When the (110) surface of ZrIrPdAl [F-43m] (9.0 Å film) is calculated with r2SCAN+rVV10 (remark: doubtful: it includes the strain energy of another functional's geometry), the γ_surf is 1.83 J m⁻².
When the Zn2HfMg(110) surface [Fm-3m, cubic] (4.6 Å slab) is calculated with SOGGA (remark: doubtful: it includes the strain energy of another functional's geometry), the γ_surf is 1.38 J m⁻².
When the AgNiTi(110) surface [I4mm, tetragonal] (8.9 Å slab) is calculated with r²SCAN, the γ_surf is 1.69 J m⁻².
When the AlAu2(110) surface [Fm-3m, cubic] (8.5 Å slab) is calculated with r²SCAN, the γ_surf is 0.92 J m⁻².
When the Ru3TaTi2(010) surface [Cmmm, orthorhombic] (6.5 Å slab) is calculated with r²SCAN, the γ_surf is 2.59 J m⁻².
We ran HSE06 on the (101) surface of CoPd4Al5 [P4/mmm] (11.6 Å film) (remark: doubtful: it includes the strain energy of another functional's geometry) and found that its γ_surf is 1.97 J m⁻².
When the chalcopyrite AlLiTe2(110) surface (15.7 Å slab) is calculated with HISS (remark: doubtful: it includes the strain energy of another functional's geometry), the γ_surf is 0.40 J m⁻².
We ran HSE06 on the (110) surface of Ru2PtCuAl2 [P4/mmm] (8.5 Å film) (remark: doubtful: it includes the strain energy of another functional's geometry) and found that its γ_surf is 1.86 J m⁻².
When the Bi2SnHg(11-20) surface [R-3m, rhombohedral] (8.8 Å slab) is calculated with rev-vdW-DF2, the γ_surf is 0.44 J m⁻².
When the Zn6Y2Ge3(10-10) surface [P-62m, hexagonal] (6.5 Å slab) is calculated with r²SCAN, the γ_surf is 1.10 J m⁻².
When the FeBaSi3(100) surface [I4mm, tetragonal] (6.4 Å slab) is calculated with PBEsol+SOC, the γ_surf is 0.96 J m⁻².
We ran rev-vdW-DF2 on the Zn2Pd2Zr(100) surface [P4/mbm, tetragonal] (11.0 Å slab) (remark: doubtful: it includes the strain energy of another functional's geometry) and found that its γ_surf is 1.79 J m⁻².
When the Cu4MnS5(100) surface [I-4, tetragonal] (4.0 Å slab) is calculated with PBEsol, the γ_surf is 0.51 J m⁻².
When the In3Ir2Ti3(10-10) surface [P-62m, hexagonal] (6.3 Å slab) is calculated with HSE06 (remark: doubtful: it includes the strain energy of another functional's geometry), the γ_surf is 2.04 J m⁻².
When the (11-20) surface of V4AlC2P [P-6m2] (5.9 Å film) is calculated with LDA (remark: doubtful: it includes the strain energy of another functional's geometry), the γ_surf is 3.17 J m⁻².
We ran PBEsol on the (110) surface of Rb2LaOsO6 [Fm-3m] (9.0 Å film) and found that its γ_surf is 0.79 J m⁻².
When the InBi2SbTe6(010) surface [Imm2, orthorhombic] (6.3 Å slab) is calculated with r²SCAN (remark: doubtful: it includes the strain energy of another functional's geometry), the γ_surf is 0.14 J m⁻².
We ran PBEsol on the Ni3V2(001) surface [Cmcm, orthorhombic] (8.2 Å slab) and found that its γ_surf is 2.56 J m⁻².
When the Ca2NH(110) surface [Fd-3m, cubic] (8.8 Å slab) is calculated with r2SCAN+D3(BJ), the γ_surf is 1.52 J m⁻².
We ran HISS on the Cd4S3Se(010) surface [Pmn21, orthorhombic] (14.4 Å slab) (remark: doubtful: it includes the strain energy of another functional's geometry) and found that its γ_surf is 0.39 J m⁻².
When the Pb2MgSSe2(010) surface [Imm2, orthorhombic] (5.9 Å slab) is calculated with HISS (remark: doubtful: it includes the strain energy of another functional's geometry), the γ_surf is 0.10 J m⁻².
When the RuTa(110) surface [Cmmm, orthorhombic] (9.0 Å slab) is calculated with r2SCAN+rVV10 (remark: doubtful: it includes the strain energy of another functional's geometry), the γ_surf is 2.50 J m⁻².
When the MoW6(100) surface [I4/mmm, tetragonal] (6.3 Å slab) is calculated with EAM (force field), the γ_surf is 2.92 J m⁻².
When the (010) surface of Ti3C2N [Immm] (4.3 Å film) is calculated with r²SCAN, the γ_surf is 1.81 J m⁻².